amorphous InGaZnO4 (cooled at 3 K/ps), In atom (bonded to 5 O at 2.08 to 2.21 Å), defect-free, quenched sample 8 | LAK on r2SCAN geometries (remark: such values missed their lab check, which had only other elements; a learned potential made the glass) | ¹¹⁵In NMR quadrupolar coupling parameter C_Q: 90 MHz